Al$_{3}$Ca$_{2}$MgPt$_{4}$ (P-4m2, no. 115), Ag$_\text{Mg}$ center, 1 in 4 | DFT (r2SCAN) | lattice parameter a: 4.160 angstrom | c: 10.89 angstrom | ⟨d⟩ from the doped site to its 8 NNs: 2.793 angstrom | relative variation of the volume per atom: -0.108 %
CaH$_{6}$MgRu (F-43m, no. 216) | DFT (r2SCAN) | lattice parameter a: 6.905 angstrom
AlCrFe$_{2}$ (P4/mmm, no. 123) | DFT-PBEsol | lattice parameter a: 2.762 angstrom | c: 5.720 angstrom
Pd$_{2}$Pt$_{5}$Sc (C2/m, no. 12), Au$_\text{Pt}$ center (next to 8 Pt and 4 Sc), 1 in 20 | DFT (r2SCAN) | lattice parameter a: 5.589 angstrom | b-axis lattice constant: 5.588 angstrom | c: 8.425 angstrom | ⟨d⟩ from the doped site to its 12 NNs: 2.810 angstrom | relative variation of the volume per atom: 0.489 %
AgBr$_{6}$Fr$_{2}$Lu (I4/mmm, no. 139), Cl$_\text{Br}$ center, 1 in 18 | DFT (r2SCAN) | lattice parameter a: 7.931 angstrom | c: 11.15 angstrom | ⟨d⟩ from the doped site to its 2 NNs: 2.692 angstrom | relative variation of the volume per atom: -0.668 %
EuZn$_{11}$ (I4$_{1}$/amd, no. 141), Au$_\text{Zn}$ center (site 1 of 3), 1 in 22 | DFT-PBEsol | lattice parameter a: 10.48 angstrom | c: 6.711 angstrom | ⟨d⟩ from the doped site to its 12 NNs: 2.815 angstrom | relative variation of the volume per atom: 0.583 %
BaPdAgZn (R3m) | DFT (r2SCAN) | lattice parameter a: 4.517 angstrom | c: 16.86 angstrom | mass per unit volume: 6.972 g/cm3 | mean nearest-neighbour distance: 2.810 angstrom | separation of the closest pair of atoms: 2.626 angstrom
ordered LiCl$_{0.75}$Br$_{0.25}$ (Pm-3m, no. 221), Ag$_\text{Li}$ center (next to 6 Cl), 1 in 16 | hybrid DFT (HSE06) | lattice parameter a: 5.251 angstrom | ⟨d⟩ from the doped site to its 6 NNs: 2.742 angstrom | relative variation of the volume per atom: 2.230 %
MgTaRuCo (F-43m) | DFT (r2SCAN) | lattice parameter a: 6.105 angstrom
Cu$_{3}$O$_{5}$Sr$_{2}$ (Cmmm, no. 65), Rb$_\text{Sr}$ center, 1 in 8 | DFT (r2SCAN) | lattice parameter a: 3.899 angstrom | b-axis lattice constant: 19.28 angstrom | c: 3.554 angstrom | ⟨d⟩ from the doped site to its 8 NNs: 2.800 angstrom | relative variation of the volume per atom: 1.603 %
ordered Mg$_{0.8}$Zn$_{0.2}$In (P4/mmm, no. 123) | DFT (r2SCAN) | lattice parameter a: 3.183 angstrom | c: 21.83 angstrom | mass per unit volume: 5.530 g/cm3 | mean nearest-neighbour distance: 3.120 angstrom | separation of the closest pair of atoms: 3.055 angstrom
ClF$_{2}$K (R-3m, no. 166), Br$_\text{Cl}$ center, 1 in 8 | DFT (r2SCAN) | lattice parameter a: 4.330 angstrom | c: 16.91 angstrom | ⟨d⟩ from the doped site to its 2 NNs: 1.979 angstrom | relative variation of the volume per atom: 0.127 %
RbCl3 (R-3m) | DFT (r2SCAN) | lattice parameter a: 5.389 angstrom | c: 20.98 angstrom
Hg$_{3}$Mg$_{2}$Te$_{7}$Zn$_{2}$ (P1, no. 1), In$_\text{Zn}$ center (site 1 of 2), 1 in 4 | DFT (r2SCAN) | lattice parameter a: 4.586 angstrom | b-axis lattice constant: 10.20 angstrom | c: 11.18 angstrom | ⟨d⟩ from the doped site to its 4 NNs: 2.897 angstrom | relative variation of the volume per atom: 2.755 %
low-pressure magnesium boron nitride, vanadium substituting for Mg (3-fold site), 1 in 24 | DFT (r2SCAN) | lattice parameter a: 3.522 angstrom | c: 16.11 angstrom | ⟨d⟩ from the doped site to its 3 NNs: 1.989 angstrom | relative variation of the volume per atom: -0.091 %
Sr7Ag3 (P63mc), Au substituting for Ag, 1 in 12 | DFT (r2SCAN) | lattice parameter a: 11.28 angstrom | c: 7.343 angstrom | ⟨d⟩ from the doped site to its 6 NNs: 3.235 angstrom | relative variation of the volume per atom: -0.478 %
L12 titanium trialuminide (Pm-3m, no. 221), Au$_\text{Al}$ center, 1 in 24 | DFT (r2SCAN) | lattice parameter a: 3.958 angstrom | ⟨d⟩ from the doped site to its 12 NNs: 2.806 angstrom | relative variation of the volume per atom: 0.109 %
ordered Mg$_{0.75}$Cd$_{0.25}$O (Cmmm, no. 65), Hg$_\text{Cd}$ center, 1 in 4 | DFT (r2SCAN) | lattice parameter a: 6.211 angstrom | b-axis lattice constant: 8.746 angstrom | c: 3.077 angstrom | ⟨d⟩ from the doped site to its 6 NNs: 2.326 angstrom | relative variation of the volume per atom: 0.956 %
MgRh$_{5}$Y$_{4}$ (P4/mmm, no. 123) | DFT (r2SCAN) | lattice parameter a: 3.363 angstrom | c: 16.71 angstrom
La$_{2}$P$_{4}$PtRh$_{3}$ (C222, no. 21), Ru$_\text{Rh}$ center (4-fold site), 1 in 9 | DFT-PBEsol | lattice parameter a: 5.920 angstrom | b-axis lattice constant: 5.890 angstrom | c: 9.570 angstrom | ⟨d⟩ from the doped site to its 4 NNs: 2.453 angstrom | relative variation of the volume per atom: -0.108 %
Al$_{3}$FeTi$_{2}$ (P6$_{3}$/mmc, no. 194) | DFT (r2SCAN) | lattice parameter a: 5.115 angstrom | c: 8.014 angstrom
AlO$_{8}$ScTa$_{2}$ (Cmmm, no. 65) | hybrid DFT (HSE06) | lattice parameter a: 6.461 angstrom | b-axis lattice constant: 6.710 angstrom | c: 6.116 angstrom | mass per unit volume: 7.037 g/cm3 | mean nearest-neighbour distance: 1.956 angstrom | separation of the closest pair of atoms: 1.896 angstrom
SrRhPdP2 (I-4m2, no. 119) | DFT (r2SCAN) | lattice parameter a: 4.174 angstrom | c: 9.790 angstrom | mass per unit volume: 6.988 g/cm3 | mean nearest-neighbour distance: 2.526 angstrom | separation of the closest pair of atoms: 2.267 angstrom
Ge$_{4}$ScZr (Amm2, no. 38) | DFT (r2SCAN) | lattice parameter a: 3.770 angstrom | b-axis lattice constant: 3.825 angstrom | c: 15.24 angstrom | mass per unit volume: 6.450 g/cm3 | mean nearest-neighbour distance: 2.672 angstrom | separation of the closest pair of atoms: 2.542 angstrom